formula  symmetry  case  theory  remark  result
PbSnO3  C2/c  neutral Sn vacancy (site 1 of 2), 40-atom cell, from the pure elements  MACE-MPA-0 (machine-learned potential)  -  formation energy 5.51 eV
Pt3AuPd2Cu6  I4mm, No. 107  -  EAM (force field)  doubtful: it relaxed to a cell whose proportions differ from the given one's by over 8%  GH 47.47 GPa; VRH Young's modulus 129.7 GPa; maximum zone-centre vibrational frequency of the computational cell 235.3 1/cm; ΔH_mix relative to Pt2PdCu3 (P4/mmm) and Au2PdCu3 (P4/mmm) 28.61 meV atom⁻¹; Hill-averaged Poisson ratio 0.366; aggregate compressional wave velocity VP 3.947 km/s
Cs2NbSBr5  I4mm, No. 107  neutral vacant Cs site, 36-atom cell  r²SCAN  -  average nearest-neighbor outward relaxation at the defect site 0.018 Å; largest host-atom relaxation distance 0.070 Å
ordered Ta0.5Nb0.5Sn2  I422, No. 97  -  r²SCAN  -  mean atomic volume 22.4 Å3/atom
Pt3Ni7  Pmm2, No. 25  Co substituting for Ni (site 3 of 7), 1 in 28  r²SCAN  -  density of electronic states g(E) within roughly 0.4 eV on either side of the Fermi level 1.102 states/eV per atom; spin polarization ratio near the Fermi energy -62.99 %; cell spin magnetic moment 26.63 Bohr magnetons; highest spin moment of any atom 2.053 Bohr magnetons
RhNbO4(010) surface  P2/c, No. 13  17.1 Å film  r²SCAN+D3(BJ)  -  conduction band minimum below the vacuum level 5.79 eV
Ru7Ni3  P-6m2, No. 187  -  PBEsol+DMFT  -  largest persistent d-electron local moment in the paramagnet 0.392 Bohr magnetons; maximum instantaneous local moment of a d shell 1.581 Bohr magnetons
YIr2B2(010) surface  Fddd, No. 70  6.9 Å film  PBEsol  -  density of electronic states g(E) within roughly 0.2 eV on either side of the Fermi level 0.506 states/eV per atom